Compound	System	Method	Remark	Result
ligand-transfer intermediate in the gas-phase reaction ScBr$_3$ + Zn(C$_2$H$_5$)$_2$ → Sc(C$_2$H$_5$)Br$_2$ + Zn(C$_2$H$_5$)Br	S = 0, old bonds retained and new bonds formed, not on the reaction path	PW6B95-D3(BJ)//ωB97X-D3(BJ)	not checked against measurements	enthalpy at 298 K with respect to the infinitely separated reactants -136.7 kJ/mol
polar orthorhombic (Pca21) HfO$_2$ with Ba on 9.38% of the cation sites and compensating vacancies on 4.69% of the O sites	stress-free, one Hf$_{29}$Ba$_3$O$_{61}$ SQS, homogeneous ferroelectric reversal along the tetragonal-mediated path	HSE06 on r2SCAN+rVV10 geometries	not checked against measurements; a more distorted form of the stress-free polar phase is lower; the tetragonal structure is no minimum here, so the path may pass by others	transition-state energy for polarization switching, relative to the initial polar state 53.5 meV per formula unit